Calculated properties

Compound; Case; Method; Mean distance from Si to 4 Si neighbours (for the defect's Si) [Å]; Net spin moment [μB]
4H-carborundum; Si–Si complex (Si_C–Si_C), 4H structure, net charge 0, Cs-symmetric geometry; DFT (r2SCAN); 2.148; 0